First-principles data

| Crystal | Space group | Case | Method | Remark | Total spin magnetic moment of the cell [μ_B] | Highest spin magnetic moment among all atomic sites [μ_B] |
|---|---|---|---|---|---|---|
| Sr2PbO4-type Cd2O4Sn | - | Cu_Cd center, 1 in 8 | r²SCAN | - | 1 | 0.651 |
| trigonal Al2N6Sc3Y | P3m1, No. 156 | C_N center (site 5 of 6), 5.56% C | TPSS | doubtful | 0.125 | 0.025 |
| trigonal GeO4Sn | P-3m1, No. 164 | v_Sn (q = 0) center, 24-atom cell | rVV10 | - | 4 | 0.545 |
| trigonal C2SiTi | P3m1, No. 156 | As_C center (site 6 of 6), 1 in 24 | PBE | doubtful | 0.000 | 0.000 |